Simulation summary

A (001) slab of Ba3Hf5O13 (No. 51) was studied in DFT (r2SCAN) (remark: on (001), C next to Hf, H to Hf and O), where its energy barrier for dissociating gaseous CH4 on the surface (r²SCAN) equals 1.03 eV, its Ea(CH4* dissociation, r2SCAN) equals 1.21 eV and its energy of the CH4 dissociation transition state with the r2SCAN functional equals 1.03 eV.
Within DFT (r2SCAN), the (100) surface of Sr7Ta2O12 (P2/c) (remark: on (100), C next to Sr, H to O and Sr) is found to have an energy barrier for dissociating gaseous CH4 on the surface (r²SCAN) of 0.70 eV, an Ea(CH4* dissociation, r2SCAN) of 0.94 eV and an energy of the CH4 dissociation transition state with the r2SCAN functional of 0.70 eV.
Within DFT (r2SCAN), a (111) slab of IrPtSi (No. 216) (remark: on the Ir side of (111), next to Ir) is found to have an energy barrier for dissociating gaseous CH4 on the surface (r²SCAN) of 0.66 eV, an Ea(CH4* dissociation, r2SCAN) of 0.74 eV, an energy of the CH4 dissociation transition state with the r2SCAN functional of 0.66 eV and a r2SCAN energy of CH4 fragments coadsorbed on neighboring sites of 0.38 eV.
Within DFT (r2SCAN), a (100) slab of ZnTiN2 (No. 33) (remark: on (100), C next to Ti, H to N and Ti) is found to have an energy barrier for dissociating gaseous CH4 on the surface (r²SCAN) of 0.28 eV, an Ea(CH4* dissociation, r2SCAN) of 0.75 eV and an energy of the CH4 dissociation transition state with the r2SCAN functional of 0.28 eV.
A (001) slab of tetragonal SrTiO3 (No. 140) was studied in DFT (r2SCAN) (remark: on (001), C next to Sr, H to O), where its energy barrier for dissociating gaseous CH4 on the surface (r²SCAN) equals 0.95 eV and its energy of the CH4 dissociation transition state with the r2SCAN functional equals 0.95 eV.
A (100) slab of B20 RhSi (No. 198) was studied in DFT (r2SCAN) (remark: on (100), next to Rh), where its energy barrier for dissociating gaseous CH4 on the surface (r²SCAN) equals 0.98 eV, its Ea(CH4* dissociation, r2SCAN) equals 1.11 eV and its energy of the CH4 dissociation transition state with the r2SCAN functional equals 0.98 eV.
The (110) surface of full-Heusler Ni2HfSn (Fm-3m) was studied in DFT (r2SCAN) (remark: on (110), C next to Hf, H to Hf and Ni), where its energy barrier for dissociating gaseous CH4 on the surface (r²SCAN) equals 0.49 eV, its Ea(CH4* dissociation, r2SCAN) equals 0.77 eV, its energy of the CH4 dissociation transition state with the r2SCAN functional equals 0.49 eV and its r2SCAN energy of CH4 fragments coadsorbed on neighboring sites equals -0.50 eV.
Within DFT (r2SCAN), the (100) surface of Ca2InThTe4 (I4/mmm) (remark: on (100), next to Th) is found to have an energy barrier for dissociating gaseous CH4 on the surface (r²SCAN) of 1.02 eV, an Ea(CH4* dissociation, r2SCAN) of 1.22 eV and an energy of the CH4 dissociation transition state with the r2SCAN functional of 1.02 eV.
Within DFT (r2SCAN), a (11-21) slab of TaWGe (No. 189) (remark: on the WGe side of (11−21), with the saddle 0.01 eV below the gas) is found to have an energy barrier for dissociating gaseous CH4 on the surface (r²SCAN) of 0.00 eV.
A (10-12) slab of Ca2NiCuAs2 (No. 187) was studied in DFT (r2SCAN) (remark: on the NiAs side of (10−12), C next to Ca and Ni, H to Ni), where its energy barrier for dissociating gaseous CH4 on the surface (r²SCAN) equals 0.42 eV, its Ea(CH4* dissociation, r2SCAN) equals 0.60 eV and its energy of the CH4 dissociation transition state with the r2SCAN functional equals 0.42 eV.
A (001) slab of NaW5ReAsTe7 (No. 1) was studied in DFT (r2SCAN) (remark: on the Na side of (001), next to Re), where its energy barrier for dissociating gaseous CH4 on the surface (r²SCAN) equals 0.79 eV, its Ea(CH4* dissociation, r2SCAN) equals 0.94 eV and its energy of the CH4 dissociation transition state with the r2SCAN functional equals 0.79 eV.
Within DFT (r2SCAN), a (110) slab of Sc2CoGa (No. 225) (remark: on (110), C next to Sc, H to Co and Sc) is found to have an energy barrier for dissociating gaseous CH4 on the surface (r²SCAN) of 0.17 eV, an Ea(CH4* dissociation, r2SCAN) of 0.42 eV and an energy of the CH4 dissociation transition state with the r2SCAN functional of 0.17 eV.